Simulation summary

We ran r2SCAN+rVV10 on the reaction O-TaCl4* + Si2H6 → O-TaHCl3* + SiH2(SiH3)Cl (ligand swap with a co-reactant; following O-H* + TaCl5 → O-TaCl4* + HCl; the grafted Ta is bonded to one O and one OH of the surface) on hydroxylated α-cristobalite SiO₂(101) with 4.9 single silanols per nm² (1.63 nm² cell) and found that its R(Ta-H) in the transition-state geometry, new bond is 1.86 Å, its R(Si-Cl) in the transition-state geometry, new bond is 2.38 Å, its d(H–Si) at the TS (bond cleaved) is 1.74 Å, its d(Ta–Cl) at the TS (bond cleaved) is 2.53 Å and its lower bound on ν‡ (imaginary mode, absolute value) is 204 cm-1.